r2SCAN+rVV10 gives the reaction Si2H6(g) → Si2H5* + H* (dissociative adsorption) at the two atoms of one dimer (bare Si and bare Si) on clean Si(001)-2x1 with its in-plane lattice constant changed by −1.5% (surface cell area 2.29 nm²) a length of the new Si-Si bond in the product of 2.34 Å and a length of the new H-Si bond in the product of 1.49 Å.